Calculated properties

r²SCAN gives Ta2MoFe in Fm-3m an absolute local spin moment on Fe including SOC of 1.33 Bohr magnetons.